crystal, case, functional, remark, ionization potential [eV]
GeBiInTe4, "atomically thin sheet, strained +1% along both in-plane axes", PBE, doubtful, 5.02
In8Te4Se3S, "atomically thin sheet, strained +1.5% along both in-plane axes", PBEsol, doubtful, 5.44
SnBi2Te4, atomically thin sheet, r²SCAN, -, 5.09
Zr4SSe7, atomically thin sheet, HSE06@PBE, -, 6.13
TiSSe, atomically thin sheet, PBEsol+SOC, doubtful, 6.15
GeSb2Se4, atomically thin sheet, LDA, doubtful, 4.88
Sb2SeTe2, sheet, LDA, doubtful, 5.71
In6Se5S, "sheet, +1% biaxial strain in its plane", MS2, -, 6.10
HfSn3S8, "atomically thin sheet, strained +2% along both in-plane axes", HSE06@PBE, -, 7.44
TiPtSe2Te2, "sheet, +4% uniaxial strain along a shortest lattice vector, other dimensions held", r²SCAN, doubtful, 4.69
BiSbSTe2, "atomically thin sheet, strained -1% along both in-plane axes", TPSS, -, 5.17
GeS, atomically thin sheet, PBE, doubtful: it relaxed to a cell whose proportions differ from the given one's by over 8%, 5.07
ZrSe2, atomically thin sheet, HSEsol, -, 6.05
Pb4S3Se, atomically thin sheet, r²SCAN+rVV10, doubtful, 4.34
Ge2PBr, "sheet, -1% biaxial strain in its plane", HSE03, -, 5.46
Mo2SeTe3, "atomically thin sheet, uniaxially strained by +1% along a shortest lattice vector, transverse dimensions unchanged", PBE, doubtful, 5.13
Sb2Te3, sheet, PBEsol+D3(BJ), -, 4.95
Sb2STe2, "atomically thin sheet, strained +1.5% along both in-plane axes", r²SCAN+D3(BJ), doubtful, 5.07
InS, "sheet, +1.5% uniaxial strain along a shortest lattice vector", PBEsol, -, 6.36
ZrPtS2Se2, sheet, HSE06@PBE, doubtful, 5.84
YSbTe2Se, sheet, r²SCAN, doubtful, 6.25
Ga2SeS, atomically thin sheet, LDA, doubtful, 6.21
ZrSSe, "sheet, +3% biaxial strain in its plane", rSCAN, doubtful, 6.42
InBr, atomically thin sheet, LDA, -, 5.33
Sn2SSe, sheet, PBE, -, 4.46
Bi5SbS9, atomically thin sheet, LDA, -, 6.41
MoTe2, "atomically thin sheet, strained +1.2% along both in-plane axes", LDA, -, 5.20
GeSe, "sheet, +0.75% biaxial strain in its plane", r²SCAN+rVV10, -, 4.98
AsP, sheet, rSCAN, -, 4.76
GaTe, "atomically thin sheet, in-plane uniaxial ε = +3%, ⊥ shortest lattice translation", PW91, -, 5.34
MoSe2, atomically thin sheet, r²SCAN, -, 5.51
Sb2O2ClBr, "sheet, +1.2% uniaxial strain in its plane, at right angles to a shortest lattice vector", LDA, -, 7.18